First-principles data

When Ti3AlN (Pm-3m) is calculated with DFT (PBE), the formation energy from the elements is -0.9 eV per atom.

When V2KO5 (#9) is calculated with DFT (r2SCAN), the net magnetization is 0.0 μB/atom.

When AgReN2 (P63/mmc) is calculated with DFT (r2SCAN), the density is 11.39 g/cm³, the energy relative to competing phases is -11 meV atom⁻¹ and the cohesive energy Ec is 5.00 eV per atom.

We ran DFT (r2SCAN) on Ga4Li5 (#164) and found that its cell volume per atom is 15 Å3/atom.